DFT results

Within r²SCAN+rVV10, the band of the umbrella of CH3 bonded to N (mixed with the antisymmetric deformation of CH3 bonded to N; 4 modes per cell) at the reacting site before the step O-H* + O-Hf(C5H5)(NMe2)2* → (O)2Hf(C5H5)(NMe2)* + HNMe2 (earlier: HfCp(NMe2)3 binds at O-H and loses NMe2 as HNMe2) on amorphous SiO2 with a surface OH density of 4.1 nm⁻² (1.5 nm² supercell) (remark: such values missed their lab check in r2SCAN+rVV10; one small patch, and a learned potential made the glass) is found to have a lowest harmonic frequency in the band of 1427 cm-1 and a harmonic frequency ω of the band's highest-frequency mode of 1459 cm-1.
Within r²SCAN+rVV10, the ligand transfer F* + AlCl3 → Cl* + AlFCl2, which hands Cl to a top Zr atom (originally bonded to 5 F and 3 O) on fluorinated monoclinic ZrO2(-111) surface at a F coverage of 18.0 nm⁻² (surface unit cell of 1.33 nm²) (remark: not checked against measurements; the starting site has a lower form; the surface is metastable, as it has a lower form) is found to have an adsorption energy before reaction (negative if bound) of -1.50 eV, an E_rxn, isolated reactants to isolated products of 0.17 eV, a reaction energy from the separated reactants to the adsorbed products, before desorption of -0.81 eV and an energy change on desorption of the gaseous product of 0.98 eV.